Calculated properties

* lithium metazirconate (space group C2/c): r²SCAN+rVV10 atomic volume 10 Å^3/atom
* Cu<sub>12</sub>NbO<sub>4</sub>(PO<sub>4</sub>)<sub>3</sub> (space group P3m1): r²SCANh atomic volume 12 Å^3/atom